DFT results

[r2SCAN] NiInGe in Pnma: formation energy = -0.12 eV per atom
[r2SCAN] Sc₂IrO₅ in P2/m: formation energy = -2.68 eV per atom
[r2SCAN] Ga₂TiO₅ in C2/c: formation energy = -2.49 eV per atom
[r2SCAN] La₂ScNiPt₂C₄ in P4/mmm: formation energy = -0.27 eV per atom
[r2SCAN] Ba₂O(O₂) in C2/m: formation energy = -2.35 eV per atom
[r2SCAN+rVV10] CdAl₃Sb₅ in Pna2₁: formation energy = -0.14 eV per atom
[r2SCAN+rVV10] niobium diphosphide in P2₁/c, no spin: formation energy = -0.59 eV per atom
[r2SCAN+U+rVV10] MgGeTeO₆ in P312: formation energy = -1.90 eV per atom